crystal; case; method; remark; ¹⁷O quadrupole coupling constant (C_Q) [MHz]
amorphous InGaZnO4 with a low mass density of 5.53 g cm⁻³; "O atom (bonded to 1 In, 1 Ga and 1 Zn; to 2 In, 1 Ga and 1 Zn without the defect; 3.93 Å from the defect) at interstitial H (charge +1; as a hydroxyl; nearest metals Zn at 2.4 Å, Zn at 2.5 Å, Zn at 2.7 Å, In at 3.1 Å and Ga at 3.4 Å)"; HSE06 on r²SCAN geometries; "such values missed their lab check; a learned potential made the glass; includes a lasting rearrangement of the glass"; -4.44